Calculated properties

formula  system  functional  remark  result
polar orthorhombic (Pca21) ZrO2 with Zn on 3.12% of the cation sites and compensating vacancies on 1.56% of the O sites  stress-free, one quasi-random Zr31ZnO63 cell, single domain, axis 1 the long one and 3 along the polarization as counted from fluorite  LDA  not checked against measurements  elastic tensor component C11 374 GPa; elastic tensor component C22 376 GPa; elastic tensor component C33 370 GPa; elastic tensor component C23 130 GPa; elastic tensor component C13 123 GPa; elastic tensor component C12 154 GPa
polar orthorhombic (Pca21) ZrO2 with Y on 12.5% of the cation sites, Ge on 6.25% of the cation sites and compensating vacancies on 3.12% of the O sites  stress-free, one quasi-random Zr26Y4Ge2O62 cell, single domain, axis 1 the long one and 3 along the polarization as counted from fluorite  LDA  not checked against measurements; the polar phase is strongly distorted  elastic tensor component C11 319 GPa; elastic tensor component C22 379 GPa; elastic tensor component C33 354 GPa; elastic tensor component C23 126 GPa; elastic tensor component C13 110 GPa; elastic tensor component C12 134 GPa
wurtzite AlN with Li on 12.5% of the cation sites and Si on 25% of the cation sites  stress-free, one quasi-random Al30Si12Li6N48 cell, single domain  LDA  not checked against measurements  elastic tensor component C11 358 GPa; elastic tensor component C12 124 GPa; elastic tensor component C13 104 GPa; elastic tensor component C33 336 GPa; elastic tensor component C44 109 GPa
Ge-doped polar orthorhombic ZrO2 (Pca2₁) with Ge on 6.25% of cation sites  one Zr30Ge2O64 quasi-random supercell as a single-domain (001) film, equibiaxial strain of -3%, Voigt axes set with 1 on the long axis and 3 on the polarization vector counted from the fluorite structure  r2SCAN  not checked against measurements  elastic tensor component C11 418 GPa; elastic tensor component C22 384 GPa; elastic tensor component C33 422 GPa; elastic tensor component C23 157 GPa; elastic tensor component C13 128 GPa; elastic tensor component C12 190 GPa
wurtzite GaN with Zn on 12.5% of the cation sites and compensating vacancies on 4.17% of the N sites  stress-free, one quasi-random Ga42Zn6N46 cell, single domain  r²SCAN+rVV10  not checked against measurements  elastic tensor component C11 312 GPa; elastic tensor component C12 123 GPa; elastic tensor component C13 93 GPa; elastic tensor component C33 347 GPa; elastic tensor component C44 81 GPa
wurtzite Al0.67Sc0.33N co-doped with Ti on 4.17% of cation sites and C on 4.17% of anion sites  zero stress, single Al30Sc16Ti2C2N46 SQS, monodomain state  LDA  not checked against measurements  elastic tensor component C11 307 GPa; elastic tensor component C12 164 GPa; elastic tensor component C13 141 GPa; elastic tensor component C33 175 GPa; elastic tensor component C44 106 GPa
wz-AlN:Sr,Ge with 4.17% Sr and 4.17% Ge as percentages of all cation sites  zero stress, single Al44Sr2Ge2N48 SQS, monodomain state  r2SCAN  not checked against measurements  elastic tensor component C11 368 GPa; elastic tensor component C12 132 GPa; elastic tensor component C13 105 GPa; elastic tensor component C33 357 GPa; elastic tensor component C44 110 GPa
polar orthorhombic (Pca21) ZrO2 with Nd on 6.25% of the cation sites and compensating vacancies on 1.56% of the O sites  stress-free, one quasi-random Zr30Nd2O63 cell, single domain, axis 1 the long one and 3 along the polarization as counted from fluorite  LDA  not checked against measurements  elastic tensor component C11 373 GPa; elastic tensor component C22 369 GPa; elastic tensor component C33 355 GPa; elastic tensor component C23 127 GPa; elastic tensor component C13 126 GPa; elastic tensor component C12 156 GPa
polar orthorhombic (Pca21) ZrO2 with Mg on 3.12% of the cation sites and compensating vacancies on 1.56% of the O sites  (111) film at -1% biaxial strain, one quasi-random Zr31MgO63 cell, single domain, axis 1 the long one and 3 along the polarization as counted from fluorite  LDA  not checked against measurements  elastic tensor component C11 402 GPa; elastic tensor component C22 388 GPa; elastic tensor component C33 372 GPa; elastic tensor component C23 135 GPa; elastic tensor component C13 135 GPa; elastic tensor component C12 171 GPa
wurtzite GaN with Gd on 16.7% of the cation sites  (0001) film at -3% biaxial strain, one quasi-random Ga40Gd8N48 cell, single domain  LDA  not checked against measurements  elastic tensor component C11 313 GPa; elastic tensor component C12 165 GPa; elastic tensor component C13 130 GPa; elastic tensor component C33 344 GPa; elastic tensor component C44 60 GPa
wurtzite Al0.67Sc0.33N with compensating vacancies on 2.08% of the cation sites and compensating vacancies on 2.08% of the N sites  stress-free, one quasi-random Al31Sc16N47 cell, single domain  PBEsol  -  elastic tensor component C11 273 GPa; elastic tensor component C12 142 GPa; elastic tensor component C13 122 GPa; elastic tensor component C33 156 GPa; elastic tensor component C44 91 GPa
wz-GaN:Mg,Nb with 33.3% Mg and 16.7% Nb as percentages of all cation sites  zero stress, single Ga24Mg16Nb8N48 SQS, monodomain state  r2SCAN  not checked against measurements  elastic tensor component C11 256 GPa; elastic tensor component C12 116 GPa; elastic tensor component C13 96 GPa; elastic tensor component C33 203 GPa; elastic tensor component C44 73 GPa
polar orthorhombic (Pca21) Hf0.5Zr0.5O2 with Ti on 6.25% of the cation sites  (001) film at +3% biaxial strain, one quasi-random Hf15Zr15Ti2O64 cell, single domain, axis 1 the long one and 3 along the polarization as counted from fluorite  PBEsol  not checked against measurements  elastic tensor component C11 100 GPa; elastic tensor component C22 318 GPa; elastic tensor component C33 317 GPa; elastic tensor component C23 95 GPa; elastic tensor component C13 28 GPa; elastic tensor component C12 7 GPa
Pca21-phase HfO2 doped with 6.25% Gd and 3.12% Ce (cation-site basis) and containing 1.56% compensating O vacancies (O-site basis)  zero stress, single Hf29Gd2CeO63 SQS, single domain, axis 1 ∥ long axis, axis 3 ∥ P (fluorite reference)  PBEsol  not checked against measurements  elastic tensor component C11 361 GPa; elastic tensor component C22 374 GPa; elastic tensor component C33 372 GPa; elastic tensor component C23 127 GPa; elastic tensor component C13 120 GPa; elastic tensor component C12 146 GPa
polar Pca2₁ HfO2 with cation-site fractions of 6.25% Al and 6.25% Ta  one Hf28Al2Ta2O64 quasi-random supercell as a single-domain (001) film, equibiaxial strain of 0%, Voigt axes set with 1 on the long axis and 3 on the polarization vector counted from the fluorite structure  LDA  not checked against measurements  elastic tensor component C11 392 GPa; elastic tensor component C22 409 GPa; elastic tensor component C33 405 GPa; elastic tensor component C23 139 GPa; elastic tensor component C13 121 GPa; elastic tensor component C12 153 GPa
O-deficient orthorhombic Pca2_1 Hf0.5Zr0.5O2 with uncompensated vacancies on 6.25% of the O sites  zero stress, single Hf16Zr16O60 SQS, single domain, axis 1 ∥ long axis, axis 3 ∥ P (fluorite reference)  PBEsol  not checked against measurements  elastic tensor component C11 362 GPa; elastic tensor component C22 353 GPa; elastic tensor component C33 295 GPa; elastic tensor component C23 113 GPa; elastic tensor component C13 110 GPa; elastic tensor component C12 152 GPa